* elementary step Al(CH3)3I* + ScI2* → Al(CH3)2I* + Sc(CH3)I2* on Al/Sc-terminated Al3Sc(111): r2SCAN+rVV10//rev-vdW-DF2 (remark: the same calculation in rev-vdW-DF2 missed its lab check; an adsorbate has partly split; the saddle is only one stage's, and another may be higher; DFT didn't follow the whole path) activation energy relative to the separately adsorbed reactants 0.31 eV
* magnesium- and titanium-codoped wurtzite GaN, with 8.33% and 8.33% of cation sites occupied, respectively, (0001) film at -2% biaxial strain, one quasi-random Ga40Mg4Ti4N48 cell: PBEsol (remark: not checked against measurements) open-circuit longitudinal sound velocity along the c axis 7.98 km/s